Simulation summary

With ωB97X-D3(BJ), we obtain for the transition structure for formation of WH2(O)2 and SiH3Cl via gas-phase ligand exchange of WH(O)2Cl with SiH4 (singlet pathway) a Si-Cl distance (forming bond) of 2.37 Å and a Si-Cl Mayer bond order (forming bond) of 0.62.
With ωB97X-D3(BJ), we obtain for the gas-phase ligand exchange CrO2Cl2 + SiH(CH3)3 → CrH(O)2Cl + SiCl(CH3)3 a Si-Cl distance (new bond in the second product) of 2.08 Å, a Si-Cl Mayer bond order (new bond in the second product) of 1.09 and a Hirshfeld charge on the Si in the second product of 0.39 e.